Simulation summary

r²SCAN run on Sr2ZrTaO6 (strontium zirconium tantalum oxide) [No. 12] finished: L* (CIELAB colour) = 21, a* = -4, CIE b* = -14, C* = 15
r2SCAN+rVV10 run on SrRuSb2 (strontium ruthenium antimonide) [No. 129] finished: L* (CIELAB colour) = 75, a* = 6, CIE b* = 3, C* = 6
r²SCAN run on intermetallic Sr2IrGa6 [No. 164] finished: L* (CIELAB colour) = 83, a* = -1, CIE b* = 10, C* = 10
r²SCAN run on La6C2NS3 [C2/m] finished: L* (CIELAB colour) = 53, a* = 1, CIE b* = -3, C* = 4